Simulation summary

Ti$_2$FeIr$_2$PdZn$_2$ in P$\bar{4}$m2
functional: GGA-PBEsol
volume per atom: 13.5 Å³/atom

MnCo in Pm-3m, +1.5% uniaxial strain along [001]
functional: GGA-PBEsol
atomic orbital magnetic moment (most magnetic element): 0.013 μ_B
E$_{strain}$: 1.663 meV per atom
σ (uniaxial, tension positive): 3.228 GPa